When monoclinic bismuth manganese trioxide (space group C2/c) is calculated with DFT-r2SCAN, the density is 8.50 g/cm³, the energy above competing phases is 36 meV/atom and the cohesive energy is 4.48 eV/atom. As measured, BiMnO3 (perovskite) has a density of 8.43 g/cm³ (from unit-cell volume).

When tetragonal In₂Ir₂Ac (space group I4/mmm) is calculated with r2SCAN+rVV10, the density is 12.37 g/cm³, the energy above competing phases is -24 meV/atom, the cohesive energy is 5.41 eV/atom and the states at Fermi level is 0.71 per eV per atom.

When hexagonal InNiCe (space group P-62m) is calculated with DFT-PBEsol, the density is 8.68 g/cm³ and the states at Fermi level is 0.76 per eV per atom.

When Ba2AmZrO6 (space group P4/mmm) is calculated with DFT-r2SCAN, the density is 7.35 g/cm³, the energy above competing phases is 37 meV/atom and the cohesive energy is 6.21 eV/atom.

We ran DFT-r2SCAN on orthorhombic MoYO₃ (space group Pnma) and found that its density is 6.37 g/cm³, its energy above competing phases is 148 meV/atom and its cohesive energy is 6.46 eV/atom.

When rhombohedral BaCeO3 (space group R-3c) is calculated with r2SCAN+rVV10, the density is 6.36 g/cm³, the energy above competing phases is -33 meV/atom and the cohesive energy is 6.50 eV/atom. When BaCeO3 (perovskite type, Pnma) is measured, the density is 6.355 g/cm³ (X-ray cell volume).

We ran r2SCAN+rVV10 on rhombohedral Ga₄ZnSb₄Te (space group R3m) and found that its density is 5.60 g/cm³, its energy above competing phases is 13 meV/atom and its cohesive energy is 3.01 eV/atom.

When Sb4Te2S (space group R-3m) is calculated with r2SCAN+D4, the density is 5.97 g/cm³, the energy above competing phases is 15 meV/atom and the states at Fermi level is 0.01 per eV per atom.

When rhombohedral Hf₃N (space group R-3c) is calculated with DFT-r2SCAN, the density is 13.16 g/cm³, the energy above competing phases is 23 meV/atom, the cohesive energy is 7.00 eV/atom and the states at Fermi level is 0.66 per eV per atom.

When Zr4AlC3 (space group P63/mmc) is calculated with DFT-r2SCAN, the density is 5.81 g/cm³, the energy above competing phases is 16 meV/atom, the cohesive energy is 7.04 eV/atom and the states at Fermi level is 0.18 per eV per atom.

When orthorhombic ZnCd₂S₃ (space group Imm2) is calculated with r2SCAN+rVV10, the density is 4.66 g/cm³, the energy above competing phases is 11 meV/atom and the cohesive energy is 3.10 eV/atom.

We ran DFT-r2SCAN on LuZrSb (space group I4/mmm) and found that its density is 8.81 g/cm³, its energy above competing phases is 12 meV/atom, its cohesive energy is 5.03 eV/atom and its states at Fermi level is 0.89 per eV per atom.

We ran r2SCAN+rVV10 on tetragonal Pt₃YGe (space group P4mm) and found that its density is 13.50 g/cm³, its energy above competing phases is 11 meV/atom, its cohesive energy is 6.32 eV/atom and its states at Fermi level is 0.42 per eV per atom.

We ran DFT-r2SCAN on orthorhombic AgPd₅Sc₂ (space group Pbam) and found that its density is 9.50 g/cm³, its energy above competing phases is -31 meV/atom, its cohesive energy is 4.75 eV/atom and its states at Fermi level is 0.21 per eV per atom.

When orthorhombic Zn₃Tm (space group Pnma) is calculated with DFT-r2SCAN, the density is 8.72 g/cm³, the energy above competing phases is -10 meV/atom and the states at Fermi level is 0.39 per eV per atom.

When monoclinic HgMg₂Te₃ (space group Cc) is calculated with r2SCAN+rVV10, the density is 5.17 g/cm³, the energy above competing phases is 12 meV/atom and the cohesive energy is 2.69 eV/atom.

We ran r2SCAN+rVV10 on Na5Ge2 (space group R-3m) and found that its density is 2.69 g/cm³, its energy above competing phases is 22 meV/atom, its cohesive energy is 2.07 eV/atom and its states at Fermi level is 0.26 per eV per atom.

When tetragonal InCaN (space group P4/nmm) is calculated with r2SCAN+rVV10, the density is 5.19 g/cm³, the energy above competing phases is 67 meV/atom, the cohesive energy is 3.95 eV/atom and the states at Fermi level is 0.12 per eV per atom.

When monoclinic Ge₂SiAs₃ (space group C2/m) is calculated with r2SCAN+D4, the density is 4.67 g/cm³ and the energy above competing phases is 3 meV/atom.

When triclinic Ag₁₀Si₄O₁₃ (space group P-1) is calculated with r2SCAN+D4, the density is 6.43 g/cm³ and the energy above competing phases is 19 meV/atom.

When orthorhombic Rh₂Nd₃Ge₂ (space group Pbcm) is calculated with DFT-r2SCAN, the density is 8.42 g/cm³, the energy above competing phases is 4 meV/atom and the states at Fermi level is 0.65 per eV per atom.

When orthorhombic LaGeH (space group Pnma) is calculated with DFT-r2SCAN, the density is 6.39 g/cm³, the energy above competing phases is 15 meV/atom, the cohesive energy is 4.26 eV/atom and the states at Fermi level is 0.13 per eV per atom.

We ran DFT-PBEsol on orthorhombic iron diboride (space group Pnma) and found that its density is 6.10 g/cm³ and its energy above competing phases is -68 meV/atom.

We ran DFT-r2SCAN on tetragonal Ga₅Na₂Ge₃ (space group P-4m2) and found that its density is 4.97 g/cm³, its energy above competing phases is 81 meV/atom, its cohesive energy is 2.89 eV/atom and its states at Fermi level is 0.23 per eV per atom.

When L10 CdPt is calculated with DFT-r2SCAN, the density is 14.98 g/cm³, the energy above competing phases is -59 meV/atom and the states at Fermi level is 0.25 per eV per atom.

When rhombohedral Ni₂LaSi (space group R-3m) is calculated with DFT-r2SCAN, the density is 6.80 g/cm³, the energy above competing phases is -13 meV/atom, the cohesive energy is 5.14 eV/atom and the states at Fermi level is 0.57 per eV per atom.

When trigonal PbAs₂O₆ (space group P-31m) is calculated with DFT-r2SCAN, the density is 6.55 g/cm³, the energy above competing phases is -74 meV/atom and the cohesive energy is 4.21 eV/atom. Experimentally, it has a density of 6.42 g/cm³ (288 K).

When cubic Mg₂Ge₃O₈ (space group P4₃32) is calculated with DFT-r2SCAN, the density is 4.67 g/cm³, the energy above competing phases is 47 meV/atom and the cohesive energy is 5.09 eV/atom.

We ran r2SCAN+rVV10 on rhombohedral ordered Mg₀.₈Cd₀.₂Se (space group R3m) and found that its density is 3.79 g/cm³, its energy above competing phases is 21 meV/atom and its cohesive energy is 3.51 eV/atom.

When black elemental phosphorus (space group Cmce) is calculated with r2SCAN+rVV10, the density is 2.61 g/cm³, the energy above competing phases is 0 meV/atom, the cohesive energy is 3.55 eV/atom and the states at Fermi level is 0.00 per eV per atom. Experiment gives it a density of 2.69 g/cm³ (A17, 293 K) and a cohesive energy of 3.43 eV per atom (black phosphorus).

We ran DFT-r2SCAN on Cu2CdSiS4 (space group I-42m) and found that its density is 4.31 g/cm³ and its cohesive energy is 3.81 eV/atom. Measurements on Cu2CdSiS4 (orthorhombic, Pmn21) find a density of 4.27 g/cm³ (X-ray density).

When tetragonal Ag₂CeSi₂ (space group I4/mmm) is calculated with DFT-r2SCAN, the density is 7.10 g/cm³, the energy above competing phases is -15 meV/atom, the cohesive energy is 4.26 eV/atom and the states at Fermi level is 0.28 per eV per atom.